First-principles data

Formula; Case; Functional; Remark; Result
OH-terminated amorphous HfO₂ (6.7 OH nm⁻²); "reaction O-H* + Hf(NMe2)4 → O-Hf(NMe2)3* + HNMe2 (Hf(NMe2)4 = tetrakis(dimethylamido)hafnium) at a full inhibitor layer of (3-aminopropyl)triethoxysilane (bound by APTES + H* → SiC7H18NO2* + C2H6O; 1.7 per nm²), in-plane cell area 1.19 nm², pressure of the gas 10 Pa"; transition-state theory on rev-vdW-DF2//r2SCAN+rVV10; "not checked against measurements; from a constrained structure, not a true saddle; one patch of a glass that a learned potential made; the true top may be higher; with estimated vibrations"; log10 of the surface reaction rate constant relative to the adsorbed state, k in s⁻¹, T = 250 °C -6.7
O-covered TiN(111) (1 ML O in the sites the next N layer would occupy), 1/3 of the O carrying H; "reaction Ru(PhEt)(Et-chd) → Ru(PhEt)* + Et-chd (with further changes of bonds; Ru(PhEt)(Et-chd) = (1-ethyl-1,4-cyclohexadiene)(ethylbenzene)ruthenium), in-plane cell area 0.93 nm², pressure of the gas 10 Pa"; transition-state theory on rev-vdW-DF2//r2SCAN+rVV10; "this method missed its lab check on sticking probabilities; crowded by its periodic images; from a constrained structure, not a true saddle; with estimated vibrations"; "Arrhenius activation energy of the reaction from the adsorbed state at 250 °C 1.38 eV; log10 of the surface reaction rate constant relative to the adsorbed state, k in s⁻¹, T = 250 °C -2.8"
OH-terminated amorphous SiO₂ (4.1 OH nm⁻²); "dicarbonyl(methylcyclopentadienyl)(nitrosyl)molybdenum adsorbed on a full inhibitor layer of (dimethylamino)trimethylsilane (bound by SiMe3(NMe2) + H* → SiC3H9* + C2H7N; 2.8 per nm²), A = 1.45 nm² per cell"; ωB97M-V//r2SCAN+rVV10; "not checked against measurements; one patch of a glass that a learned potential made; the slab has a lower form"; energy change on adsorption of the intact molecule (negative if bound) -0.67 eV